Within PBE, tantalum tungsten carbide (TaWC$_{2}$) in Imma is found to have a crystallographic density D$_{x}$ of 14.86 g/cc, a mean distance to the closest neighbouring atom of 2.208 Å, a unit-cell parameter a of 6.269 Å, a lattice parameter b of 8.859 Å and a cell parameter along the c axis of 6.258 Å.